We ran r2SCAN on r2SCAN+rVV10 geometries on a surface Mo atom (bonded to O and 10 Mo, and to F of the adsorbate; 1.1 Å below the adsorbate-free surface's top heavy atom; one of 4 alike) beside reacted SF6 (split into F3S (on O) and 3 × F (on Mo)) on Mo(110) with one threefold-site O atom per two top-layer Mo atoms (2×1 periodicity) (coverage 0.89 per nm²) (remark: other products may be lower) and found that its Bader charge on Mo in the ground state is 0.66 e, its QTAIM charge of Mo in the presence of the core hole, including the hole's charge is 0.21 e and its initial-state ΔBE(Mo 3d5/2) range across like atoms (max − min) is 0.27 eV.